DFT results

| crystal | case | method | remark | energy difference from the polar phase [meV per 10-atom cell] |
|---|---|---|---|---|
| a CuInP2S6-type monolayer of CuInP2S6 | at -1% biaxial strain, in a form with the mobile ion in the middle plane, moved towards the phosphorus, on the polar form's lattice | DFT-r2SCAN | not checked against measurements | 273.26 |